Calculated properties

monoclinic HfO₂ [P2₁/c], nearest-neighbor Cuᵢ–Zr_Hf pair, charge +2, spin 1/2, about C1 symmetry, nucleus: Hf with 7 O at 2.04 to 2.23 Å and 1 Cu at 2.55 Å, 2.55 Å from the atom with the most spin, the higher in isotropic coupling's size of 2 such; PBEsol on HSE06 geometries; ∫(ρ↑ − ρ↓) dV over the atom's Voronoi cell -0.005 electrons